Formula; Space group; Case; Theory; Remark; E_vac − E_CBM [eV]
VO3; C2/m; (001) surface, ending in O over O, from the bulk band edges; HSE; -; 6.6
Cd8Te7Se; F-43m; (100) surface, ending in half a plane of Cd over Te3Se, from the bulk band edges; r2SCAN+rVV10; -; 4.4
Ba2LaInSe4(001) slab; P2/m, No. 10; top layer half a plane of BaIn, then 2 Se, from the bulk band edges; r2SCAN+rVV10; -; 2.4
Ca2NF; Fd-3m; (210) surface, ending in Ca over Ca2N2F2, from the bulk band edges; r²SCAN; -; 0.6
Sr3AlO4F(112) slab; I4/mcm, No. 140; top layer half a plane of Sr4O2, then 2 O, from the bulk band edges; HSE; -; -2.3
Sr5Cu2O8(101) slab; I4/mmm, No. 139; top layer half a plane of O, then 2 Sr, from the bulk band edges; r²SCAN; -; 4.2
MgInGaF6; P312; (2-1-14) surface, ending in MgInGaF6 over MgInGaF6, from the bulk band edges; HSE; -; 2.2
kieserite-type ZnSeO4·H2O(111) slab; -; top layer O, then O, from the bulk band edges; HSE; -; 4.2
BiMg2O2(PO4); Cmcm, No. 63; (110) facet, top layer MgO, then 2 O, from the bulk band edges; r²SCAN; -; 2.5
Bi2MnCrO6; P1; (110) surface, ending in O over O, O and 2 Bi, from the bulk band edges; r2SCAN+U; -; 3.8
LaZnB5O10; P21/c; (10-2) surface, ending in LaO over BO, from the bulk band edges; HSE; -; -0.4
Ag2Mo2O7; P-1; (010) surface, ending in 2 O over O, from the bulk band edges; r²SCAN; -; 4.1
Zn2SnGeAs4(110) slab; I-4, No. 82; top layer As, then ZnGe, from the bulk band edges; r²SCAN; -; 4.7
chalcopyrite AgGaTe2(101) slab; -; top layer Te, then Ga, from the bulk band edges; HSE; -; 4.2
MgZnO2(100) slab; Pmc21, No. 26; top layer ZnO, then MgO, from the bulk band edges; HSE; -; 3.8
Bi3SbTe6(0001) slab; R-3m, No. 166; top layer 4 Te, then Bi3Sb, from the bulk band edges; r2SCAN+rVV10; -; 4.5
Pb3O4(110) slab; P42/mbc, No. 135; top layer Pb, then O, from the bulk band edges; HSE; -; 3.2
Zr2FePdBi2(001) slab; I-42d, No. 122; top layer FePd, then Zr2Bi2, from the bulk band edges; r²SCAN; -; 3.3
Ag2CdGeTe2Se2(100) slab; C2, No. 5; top layer half a plane of Ag, then Te, from the bulk band edges; r2SCAN+rVV10; -; 4.6
NaPr2IrO6(010) slab; P21/c, No. 14; top layer O, then O and Pr, from the bulk band edges; HSE; 4f levels left out; 3.8
AlCr3VS8(12-32) slab; R3m, No. 160; top layer CrS2 (out of CrVS4), then CrS2 (out of Cr2S3) and Al, from the bulk band edges; r²SCAN; -; 5.4
ZnInF3(021) slab; Cmcm, No. 63; top layer F, then Zn, from the bulk band edges; HSE; -; 5.1
ScNbIr2Sb2(001) slab; Pmn21, No. 31; top layer half a plane of Ir, then ScSb, from the bulk band edges; r²SCAN; -; 3.5
RbLiF2; C2/c; (010) surface, ending in 2 Li over F, from the bulk band edges; HSE; -; -0.4
Cs2TcF6(0001) slab; P-3m1, No. 164; top layer Cs, then 3 F, from the bulk band edges; r²SCAN; -; 2.5
Ag2HgGeS4(010) slab; Pc, No. 7; top layer 2 S, then AgHg, from the bulk band edges; r²SCAN; -; 5.1
stibnite Sb2S3; Pnma; (101) surface, ending in S over S, from the bulk band edges; HSE; -; 4.5
Mg3HgSe4; Pmn21; (100) surface, ending in Mg2Se2 over MgHgSe2, from the bulk band edges; HSE; -; 4.0
ErBi2O4Cl; P4/mmm; (001) surface, ending in half a plane of Cl over Bi, from the bulk band edges; HSE; 4f levels left out; 4.9
HfGe2F8(201) slab; C2/m, No. 12; top layer Ge, then 2 F and F, from the bulk band edges; HSE; -; 1.8
Si2BAs(101) slab; I-42d, No. 122; top layer half a plane of Si, then As, from the bulk band edges; r²SCAN; -; 4.7
Cu2InAlSeS3(10-1) slab; P1, No. 1; top layer Cu, then Se, from the bulk band edges; r²SCAN; -; 4.3